DFT (PBEsol) gives Mg$_2$Cd$_5$O$_7$ (No. 44) (remark: doubtful: the gap is so narrow that the bands may be inverted) a mean electron effective mass of 0.10 m_e.
TPSS predicts that Sr2ZrPbO6 (Pmma) (remark: doubtful: it includes the strain energy of another functional's geometry) has an energy relative to the C2/m order of 2.496 meV/atom.
DFT (r2SCAN) gives strontium aluminum niobate (Sr$_2$AlNbO$_6$) (No. 225) (ε_[111] = +2.4%, uniaxial) a volume of 12.0 Å³/atom.
hybrid DFT (HSE06) predicts that Pb3SnMgTe5 (R3m) (-2% uniaxial strain along [11-20]) has a calculated smallest direct gap of 0.997 eV.
rVV10 predicts that BiSb3P4O4 (P1) (remark: without LO-TO splitting) has a highest zone-center phonon frequency of 982 cm-1.
optB88-vdW+SOC predicts that CeNiAlGa$_3$ (No. 63) has a density of states within about 0.4 eV of the Fermi level of 1.404 states/eV per atom.
hybrid DFT (HSE06) predicts that In9Mn3Y (C2/m) has a calculated band gap of 0.00 eV.
M06-SX gives HfNbRuNi (No. 99) a calculated band gap of 0.00 eV.
hybrid DFT (HSE06) gives Ta5Au (C2/m) a calculated band gap of 0.00 eV.
DFT (PBEsol) gives Pt$_5$AuP (No. 123) (remark: without LO-TO splitting) a highest zone-center phonon frequency of 352 cm-1.
PET-OMat-S (machine-learned potential) predicts that NbRu$_2$Mg (No. 225) has a bulk modulus of 184 GPa.
MS2 predicts that TiCu2Al (Fm-3m) has a density of states within about 0.2 eV of the Fermi level of 0.409 states/eV per atom and a mean Fermi velocity of 5.151 10⁵ m/s.
DFT (PBEsol) predicts that Co$_2$Au$_2$InSb (No. 187) has a density of states within about 0.2 eV of the Fermi level of 0.822 states/eV per atom, a spin polarisation near the Fermi level of -38.62 % and a largest spin moment on one atom of 0.511 μB.
SevenNet-l3i5 (machine-learned potential) gives Zr$_2$TiAg$_3$ (No. 123) (remark: without LO-TO splitting) a highest zone-center phonon frequency of 205 cm-1.
r2SCAN+rVV10 gives C$_4$H$_{15}$B$_{11}$Br$_6$Pb (No. 2) a formation energy of -0.31 eV/atom.
r2SCAN+D3(BJ) predicts that TaMo$_2$S$_3$Se$_3$ (No. 8) (ε$_{biax}$ = +0.5% in the (001) plane) has a longest distance from Ta to its first shell of neighbours of 2.575 Å and a strain normal to the (001) plane of -0.152 %.